DFT results

zinc carbodiimide (R3̄m) was studied in r2SCAN meta-GGA (remark: doubtful), where its hole mass (harmonic mean over directions) equals 0.875 m_e.

cristobalite-like germanium(IV) selenide (I4̄2d) was studied in r2SCAN meta-GGA, where its hole mass (harmonic mean over directions) equals 0.503 m_e.

Cd₃ZnSTe₃ (R3m) was studied in DFT (PBEsol) (remark: doubtful: the gap is so narrow that the bands may be inverted), where its hole mass (harmonic mean over directions) equals 0.125 m_e.

Within TASK, Pb₅SnSe₃Te₃ (P3m1) (remark: doubtful) is found to have a hole mass (harmonic mean over directions) of 0.143 m_e.

Within DFT-LDA, Cs2SiH6 (Fm-3m) is found to have a hole mass (harmonic mean over directions) of 1.669 m_e, a shear modulus (Hill average) of 10.39 GPa, a Young's modulus (Hill average) of 27.12 GPa, an elastic constant C11 of 35.29 GPa, an elastic constant C12 of 17.18 GPa and an elastic constant C44 of 11.38 GPa.

Within vdW-DF2, Sc₂CF₂ (R3̄m) (remark: doubtful) is found to have a hole mass (harmonic mean over directions) of 1.125 m_e.

Within mTASK, Cs₂CaMgBi₂ (P4̄m2) is found to have a hole mass (harmonic mean over directions) of 0.859 m_e.

Within DFT-LDA, Mg₂Si₂P₃As (C2) is found to have a hole mass (harmonic mean over directions) of 0.312 m_e.

BaMg3Te4 (P63/mmc) was studied in optB88-vdW, where its hole mass (harmonic mean over directions) equals 0.222 m_e.

HgBeZn₂S₂Se₂ (P2) was studied in r2SCAN meta-GGA, where its hole mass (harmonic mean over directions) equals 0.326 m_e, its highest zone-centre vibration of the computed cell equals 459.2 cm⁻¹ and its energy of mixing from HgZn3S2Se2 and HgBe3S2Se2 in the Cmm2 structure equals 0.143 meV/atom.

Within HSE06 hybrid DFT, BeCu₂GeSe₃S (Cm) is found to have a hole mass (harmonic mean over directions) of 0.337 m_e and an energy of mixing from BeCu2GeS4 and BeCu2GeSe4 in the I-42m structure of 4.180 meV/atom.

Within r2SCAN+D3(BJ), Be₂Si₂AsP₃ (C2) is found to have a hole mass (harmonic mean over directions) of 0.282 m_e.

Within r2SCAN+D3(BJ), NaLi3Cl2I2 (C2) (remark: doubtful) is found to have a hole mass (harmonic mean over directions) of 4.842 m_e.

Cs2HfBr2I4 (C2/m) was studied in AM05 (remark: doubtful), where its hole mass (harmonic mean over directions) equals 1.000 m_e.

LaScGeO₅ (C2/c) was studied in rVV10, where its hole mass (harmonic mean over directions) equals 1.094 m_e.

Within r2SCAN meta-GGA, BaPbNb2N2O4 (I4mm) is found to have a hole mass (harmonic mean over directions) of 0.679 m_e and a highest zone-centre vibration of the computed cell of 923.2 cm⁻¹.